According to r²SCAN+rVV10, the 180-degree domain wall lying in (100) in ferroelectric Pca21 Hf<sub>0.5</sub>Zr<sub>0.5</sub>O<sub>2</sub> (with the tetragonal pattern kept and the polar layers in register, cations ordered in planes that alternate along c, at +2% biaxial strain across the polar axis) (remark: not checked against measurements; the cell's two walls differ) has an E<sub>DW</sub> of 199.6 mJ/m², a rigid-wall hopping barrier for one step, O staying in its cation tetrahedron of 105.2 mJ/m² and a critical field for rigid domain-wall motion at 0 K with oxygen remaining in its cation tetrahedron of 11 MV/cm.
According to B2GP-PLYP-D3(BJ)//ωB97X-D3(BJ), gaseous Mo(MeCp) (name: (methylcyclopentadienyl)molybdenum) (remark: not checked against measurements) has a vertical electron affinity of 0.77 eV, an adiabatic electron affinity (EA_a) of 0.93 eV and a vertical detachment energy (VDE) of the anion of 1.03 eV.
According to DD-RSH-CAM, P on In's site in zinc-blende InSb (F-43m) (remark: a charge may not be stable; a lower state may be missing; this method missed its lab check) has a most positive stable charge state of 2 e.
According to r²SCAN, the complex formed by an interstitial H atom and an interstitial C atom in diamond cubic Si (charge 0, C1 symmetry, local vibrational mode: the highest of 7, mainly a stretch of C-H) has a fractional contribution of the defect's hydrogen atom to the kinetic energy of the mode of 0.93, a fractional contribution of the defect's carbon atom to the kinetic energy of the mode of 0.07 and a displacement angle θ relative to ⟨110⟩ (defect H) of 3 deg.
According to HSE, the complex formed by a Si-on-Hf substitution and a F-on-O substitution in ferroelectric orthorhombic HfO<sub>2</sub> (in its lowest form at each charge) (remark: not checked against measurements) has a lowest principal value of the defect elastic dipole, q = -1, Fermi energy at the valence-band maximum (expansion positive) of 8.9 eV, a P<sub>2</sub> (principal elastic dipole components ordered P<sub>1</sub> ≤ P<sub>2</sub> ≤ P<sub>3</sub>, positive = expansive), q = -1, E<sub>F</sub> = E<sub>VBM</sub> of 12.4 eV and a largest eigenvalue of the defect force-dipole tensor at charge -1, with the Fermi level at the valence band edge (positive when the defect expands the lattice) of 18.2 eV.
At the r²SCAN level, the 24 In atoms in InGaZnO<sub>4</sub> (amorphous, quench rate = 270 K/ps) (defect-free, quenched sample 8) (remark: such values missed their lab check, which had only other elements; a learned potential made the glass) shows a site-averaged absolute value of C_Q for ¹¹⁵In (all In sites) of 200 MHz, a magnitude of the ¹¹⁵In quadrupole coupling constant C_Q averaged over the 15 atoms with 5 O nearest neighbors of 212 MHz and a magnitude of the ¹¹⁵In quadrupole coupling constant C_Q averaged over the 9 atoms with 6 O nearest neighbors of 180 MHz.
At the CCSD(T)//ωB97X-D3(BJ) level, gaseous AlCl3(PH3) (name: trichloro(phosphine)aluminium) (remark: not checked against measurements) shows a first vertical ionization energy of 11.19 eV, an adiabatic electron affinity (EA_a) of 0.65 eV and a vertical detachment energy (VDE) of the anion of 1.97 eV.
According to transition-state theory on CCSD(T)//PBE0-D3(BJ), the gas-phase reaction SiH3Me + H2O → SiH2Me(OH) + H2 (remark: not checked against measurements; the barrier from the reactants' complex may be much higher) has a log10 of the pseudo-first-order rate coefficient (s⁻¹) at 200 °C under 100 Pa of the co-reactant of -14.6, a log10 of the pseudo-first-order rate coefficient (s⁻¹) at 300 °C under 100 Pa of the co-reactant of -11.5 and a log10 of the pseudo-first-order rate coefficient (s⁻¹) at 400 °C under 100 Pa of the co-reactant of -9.3.